Simulation summary

| Formula | Space group | Case | Method | Remark | Result |
|---|---|---|---|---|---|
| InGaZnO4 with an amorphous structure | - | O atom (neighbours Ga at 1.85 Å (which has 4 O), In at 2.19 Å (6 O), In at 2.23 Å (6 O), In at 2.63 Å (6 O); 3.93 Å from the defect) at an O vacancy (charge +2; the missing O was bonded to 2 Ga and 1 Zn; nearest metals Ga at 2.3 Å, Zn at 2.4 Å, Ga at 2.4 Å, Ga at 3.1 Å and In at 3.5 Å), broadened by 1 eV, energy scale aligned to the experimental peak of ZnO | r²SCAN with a full core hole | such values missed their lab check; a learned potential made the glass | oxygen K-edge XAS onset (0.25 Mb cross-section threshold) 531.97 eV; E_centroid (O K-edge XAS, 528–548 eV) 538.29 eV; O K-edge NEXAFS peak position (1st of 5) 533.6 eV; absorption peak position E_peak at the O K edge (peak 2 of 5) 536.2 eV; oxygen K-edge NEXAFS peak position (3rd peak out of 5) 537.9 eV; location of the 4th of 5 maxima in the O K-edge absorption cross-section 541.4 eV |
| rocksalt-structured ZnO with substitutional Mg at a cation fraction of 25% | - | fully relaxed Zn36Mg12O48 supercell, one special quasi-random structure | HSE06 on r²SCAN+rVV10 geometries | not checked against measurements | ΔEv relative to wurtzite (anion alignment) 0.24 eV; conduction-band offset relative to the wurtzite phase, aligned at the anions 0.52 eV |
| clean Ru(0001) | - | Hf atom (bonded to 4 I, and to 3 Ru of the surface) of intact adsorbed HfI4, θ = 0.99 nm⁻² | RPBE ΔSCF on r²SCAN+rVV10 geometries | its lab check passed, but had no case like this; partly dissociated, with a bond stretched by over 18%; its calibration, in a metal, may not carry over; less sure for a transition metal in a compound | Hf 4f7/2 core-level binding energy (CLBE, Fermi-level reference, aligned to one measured peak) 15.03 eV |
| gas-phase dissociative electron attachment e⁻ + ScMe2(OH) → ScMe2 + OH⁻ | - | - | B2GP-PLYP-D3(BJ)//ωB97X-D3(BJ) | not checked against measurements | thermochemical onset at 0 K 3.85 eV |
| Pt | #225 | freestanding NW (wire axis ∥ [100], D = 1.48 nm), temperature 300 K, axial current flow, 45 atoms in the 1D unit cell | PBEsol + non-self-consistent spin-orbit coupling | not checked against measurements; the k-mesh may miscount a channel | ballistic conductance 16.6 G₀; ballistic conductance normalised to cross-sectional area 0.746 ×10¹⁵ S/m²; bulk-normalized ballistic conductance per area 0.424; σ/σ_bulk (same constant τ) 0.140 |
| gas-phase ion-pair formation e⁻ + SnCl3(acac) → SnCl2(acac)⁺ + Cl⁻ + e⁻ | - | acac: acetylacetonato | PBE0-D3(BJ)//ωB97X-D3(BJ) | not checked against measurements | thermochemical onset at 0 K 6.53 eV |
| gaseous HfCl3(OMe) | - | name: trichloro(methoxo)hafnium | ωB97X-D3(BJ) | - | E_ZPE 1.237 eV |
| gas-phase dissociation BCl3(py) → BCl2(py) + Cl | - | py: pyridine | PBE0-D3(BJ)//ωB97X-D3(BJ) | not checked against measurements | BDE(0 K) 3.58 eV |